DFT (r2SCAN) run on orthorhombic Fe2Pt3Al [#65], collinear AFM, moments changing sign from one (100) plane to the next (remark: doubtful: it includes the strain energy of another functional's geometry) finished: energy relative to the ferromagnetically initialized state = 277.4 meV per Fe atom
DD-RSH-CAM run on tetragonal LiYO2 [#129], cell parameters taken from LiBiO2 finished: lowest photon energy hν with α ≥ 10 μm⁻¹ = 6.719 eV, optical reflectance for 589 nm light = 7.520 %, index of refraction at 589 nm = 1.756, extinction coefficient at 589 nm = 0.000, index of refraction at 193 nm = 2.085, extinction coefficient at 193 nm = 0.035